DFT results

Formula  Symmetry  Method  Result
SrAg2GeTe4  I222  DFT-r2SCAN  crystallographic density D_x 5.83 g/cm^3; energy relative to competing phases 27 meV atom⁻¹; cohesive energy 3.11 eV atom⁻¹; density of states at the Fermi energy 0.05 per eV per atom
GaCrO3  R-3  DFT-r2SCAN  crystallographic density D_x 5.82 g/cm^3; energy relative to competing phases 19 meV atom⁻¹; cohesive energy 5.21 eV atom⁻¹